At the SCAN level, GaCu2Ag3Ni2 (space group No. 47) (remark: doubtful: it includes the strain energy of another functional's geometry) shows a formation energy of 0.1 eV per atom.
Experimentally, AlLiO2 (phase not stated) has a formation enthalpy of -3.083 eV/atom (298 K). According to PBE+D3(BJ), AlLiO2 (space group No. 156) (remark: doubtful: it includes the strain energy of another functional's geometry) has a formation energy of -2.5 eV per atom.
At the DFT-PBEsol level, ordered Ga1.5Al0.5S3 (space group No. 146) shows a formation energy of -0.7 eV per atom.
At the DFT (r2SCAN) level, ordered InTe0.25Se0.5S0.25 (space group No. 8) shows a formation energy of -0.5 eV per atom.
Experiment gives AlSb (cubic, F-43m) a formation enthalpy of -50.2 kJ/mol (298 K). According to DFT-PBEsol, AlSb (space group No. 63) has a formation energy of 0.0 eV per atom.
At the MACE-MPA-0 (machine-learned potential) level, TaReB (space group Fmmm) shows a formation energy of -0.5 eV per atom.
Experimentally, VN (Fm-3m) has a formation enthalpy of -217 kJ/mol, or -1.12 eV/atom (298 K). According to MS2, VN (space group P63/mmc) has a formation energy of -1.1 eV per atom.
At the rSCAN level, InSb3SeTe5 (space group No. 8) (remark: doubtful: it includes the strain energy of another functional's geometry) shows a formation energy of -0.1 eV per atom.